r2SCANh predicts that BCaN<sub>3</sub>Sr<sub>2</sub> (No. 123) has a computed VBM–CBM gap of 1.76 eV.